[GGA-PBEsol] Hf2NbMoN4 [P-6m2], (0001) in-plane biaxial strain of +1%, no out-of-plane cell relaxation: density of states within about 0.2 eV of the Fermi energy = 0.444 states/eV per atom, strain-induced change in total energy = 4.615 meV per atom, average in-plane normal stress (+ tensile, − compressive) = 6.968 GPa
[LDA] Ni6MgAlC2 [P4/mmm]: density of states within about 0.2 eV of the Fermi energy = 0.552 states/eV per atom
[GGA-PBEsol] Co3Au3Sb2 [P4mm]: density of states within about 0.2 eV of the Fermi energy = 0.979 states/eV per atom, spin polarization near EF = -48.66 %, maximum spin magnetic moment on a single atom = 1.525 μB
[GGA-PBEsol] ordered CdSe0.2Te0.8 [I4/mmm], uniaxially strained by +2% along [110], zero transverse strain: density of states within about 0.2 eV of the Fermi energy = 0.448 states/eV per atom, strain-induced change in total energy = 2.897 meV per atom, longitudinal stress in uniaxial tension (+) or compression (−) = 1.868 GPa